Simulation summary

We ran r²SCAN on off-center C_Ni paired with off-center O_Ni in AlNi (#221) (structure type: CsCl, supercell size: 108 sites) (remark: the two sharing one site, which wasn't tried, may be lower) and found that its distance between the carbon and oxygen atoms in the most energetically favorable arrangement found is 2.73 angstrom.